First-principles data

| Compound | System | Theory | Remark | Result |
|---|---|---|---|---|
| aqueous etch step in which water breaks the Si-O bond of the Hf-silicate cluster Si(OH)$_3$-OHf(OH)$_3$ with the aid of H$_3$PO$_4$ | 3 further explicit waters, etchant at 1 mol/L, associative path | LC-ωPBE-D3(BJ)/SMD//B3LYP-D4 | this method missed its lab check; includes the metal's uptake of water; the metal may hold too few waters; forms with a further bridge, which can be much lower, were left out | ΔG$_{IM}$ relative to the sum of the isolated reactants (adduct intermediate, T = 25 °C) 1.6 kJ/mol; Gibbs free energy of the product complex relative to the separated reactants at 25 °C -81.2 kJ/mol |
| Y-O bond breaking by HCl(aq) in Y$_2$O$_3$ modeled as an Y(OH)$_2$(H$_2$O)-OY(OH)$_2$(H$_2$O) cluster | 3 further explicit waters, etchant at 1 mol/L, its parts already together, a path on which the metal first binds the new group | ωB97M-V/SMD//B3LYP-D4 | this method missed its lab check; includes the metal's uptake of water; the metal may hold too few waters; forms with a further bridge, which can be much lower, were left out | Gibbs free energy of the intermediate (bond intact, new non-water ligand on the metal) relative to the separated reactants at 25 °C -148.6 kJ/mol; Gibbs free energy of the product complex relative to the separated reactants at 25 °C -114.0 kJ/mol |
| the aqueous cleavage of the Si-C bond of SiF3-CH3 (a cluster model of a low-k organosilicate) by water | 1 further explicit water, in pure water, associative path | r²SCAN-D4/SMD//B3LYP-D4 | this method missed its lab check | ΔG$_{IM}$ relative to the sum of the isolated reactants (adduct intermediate, T = 25 °C) 29.3 kJ/mol; Gibbs energy at 25 °C of the second activated complex (Si–C bond scission and 2 hydrogen transfers) taking the separated reactants as zero 144.0 kJ/mol |
| the aqueous cleavage of the Mo-O bond of MoO2(OH)-OMoO2OH (a cluster model of MoO3) by F⁻ | 3 further explicit waters, etchant at 1 mol/L, a path on which the metal first binds the new group | PBE0-D3(BJ)/SMD//B3LYP-D4 | this method missed its lab check; includes the metal's uptake of water; the metal may hold too few waters; forms with a further bridge, which can be much lower, were left out | Gibbs free energy of the intermediate (bond intact, new non-water ligand on the metal) relative to the separated reactants at 25 °C -44.4 kJ/mol; ΔG(TS2, Mo–O cleavage + H transfer) vs. separated reactants at 25 °C -27.2 kJ/mol; Gibbs free energy of the product complex relative to the separated reactants at 25 °C -21.3 kJ/mol |